{"formula": "WTaSe4", "sg": "P-6m2", "case": "P substitutional on Se (P(Se)) (next to 3 W), substitution level 1/16", "xc": "PBE+D3(BJ)", "cell length a [Å]": 3.354, "lattice parameter c [Å]": 12.55, "avg. dopant–NN distance (3 neighbors) [Å]": 2.420, "ΔV_atom/V_atom [%]": -1.082}
{"formula": "rubidium hexafluorostannate", "sg": "P-3", "xc": "PBE", "cell length a [Å]": 6.181, "lattice parameter c [Å]": 4.955}
{"formula": "Cs2AgBiF6", "sg": "Fm-3m", "xc": "r2SCAN", "cell length a [Å]": 9.356}
{"formula": "Al2InSc3N6", "sg": "C2", "xc": "r2SCAN", "cell length a [Å]": 5.392, "b-axis lattice constant [Å]": 9.281, "lattice parameter c [Å]": 5.405}
{"formula": "MoSSe", "sg": "P-3m1", "case": "Sb substitutional on Mo (Sb(Mo)), -3% biaxial strain in the (0001) plane (indexed on the ordered cell), 1 in 8", "xc": "PBE+D3(BJ)", "cell length a [Å]": 3.115, "lattice parameter c [Å]": 12.78, "avg. dopant–NN distance (6 neighbors) [Å]": 2.644, "ΔV_atom/V_atom [%]": 1.670}
{"formula": "PdPtFe6", "sg": "P4/mmm", "case": "Cr substitutional on Fe (Cr(Fe)) (site 2 of 2), substitution level 1/24", "xc": "PBEsol", "remark": "doubtful", "cell length a [Å]": 5.187, "lattice parameter c [Å]": 3.668, "avg. dopant–NN distance (12 neighbors) [Å]": 2.574, "ΔV_atom/V_atom [%]": -0.377}
{"formula": "SnSi5C4Ge2", "sg": "P3m1", "case": "Ga substitutional on Si (Ga(Si)) (site 3 of 5), Ga doping level: 5%", "xc": "PBE", "cell length a [Å]": 3.426, "lattice parameter c [Å]": 17.39, "avg. dopant–NN distance (4 neighbors) [Å]": 2.140, "ΔV_atom/V_atom [%]": 0.554}
{"formula": "AlInMgO4", "sg": "R3m", "case": "Bi substitutional on Mg (Bi(Mg)), substitution level 1/4", "xc": "PBEsol", "cell length a [Å]": 3.325, "lattice parameter c [Å]": 26.07, "avg. dopant–NN distance (4 neighbors) [Å]": 2.228, "ΔV_atom/V_atom [%]": 6.082}
{"formula": "AsNbO4", "sg": "Pmn21", "xc": "PBE+D3(BJ)", "cell length a [Å]": 3.933, "b-axis lattice constant [Å]": 7.262, "lattice parameter c [Å]": 6.237, "crystal density [g/cc]": 4.322, "⟨dNN⟩ [Å]": 1.853, "mean As–neighbor distance (4 nearest neighbors) [Å]": 1.968}
{"formula": "tantalum pentoxide", "sg": "P2/m", "case": "N substitutional on O (N(O)) (site 1 of 3), substitution level 1/20", "xc": "PBE", "cell length a [Å]": 3.872, "b-axis lattice constant [Å]": 3.894, "lattice parameter c [Å]": 6.929, "avg. dopant–NN distance (2 neighbors) [Å]": 2.000, "ΔV_atom/V_atom [%]": 0.066}
{"formula": "YScO3", "sg": "R3c", "case": "Cl substitutional on O (Cl(O)), Cl doping level: 16.7%", "xc": "r2SCAN", "cell length a [Å]": 5.746, "lattice parameter c [Å]": 15.84, "avg. dopant–NN distance (4 neighbors) [Å]": 2.693, "ΔV_atom/V_atom [%]": 15.11}
{"formula": "ordered Zr0.5Ti0.5C", "sg": "Pmmn", "xc": "PBE", "cell length a [Å]": 3.204, "b-axis lattice constant [Å]": 4.557, "lattice parameter c [Å]": 6.399, "crystal density [g/cc]": 5.799, "⟨dNN⟩ [Å]": 2.222, "minimum distance between any two atoms [Å]": 2.191}
{"formula": "TiTaW2Mo4", "sg": "R-3m", "case": "Mn substituting for Ti, 1 in 4", "xc": "LDA", "cell length a [Å]": 4.412, "lattice parameter c [Å]": 21.61, "avg. dopant–NN distance (8 neighbors) [Å]": 2.663, "ΔV_atom/V_atom [%]": -0.725}
{"formula": "ordered Hf0.5Ti0.5O2", "sg": "C2/m", "xc": "PBE", "cell length a [Å]": 10.99, "b-axis lattice constant [Å]": 3.958, "lattice parameter c [Å]": 7.723, "crystal density [g/cc]": 6.128, "⟨dNN⟩ [Å]": 1.953, "angle between the a and c axes of the conventional cell [°]": 110.4, "experimental value": "Hf0.5Ti0.5O2 (Pbcn): density 7.21 g/cm³"}
{"formula": "Ga2InN3", "sg": "P3m1", "case": "Mn substitutional on Ga (Mn(Ga)) (site 1 of 4), substitution level 1/12", "xc": "PBEsol", "cell length a [Å]": 3.304, "lattice parameter c [Å]": 16.14, "avg. dopant–NN distance (4 neighbors) [Å]": 1.978, "ΔV_atom/V_atom [%]": 0.185}
{"formula": "NbTaAsP", "sg": "Imm2", "xc": "r2SCAN", "cell length a [Å]": 3.365, "b-axis lattice constant [Å]": 3.413, "lattice parameter c [Å]": 11.59}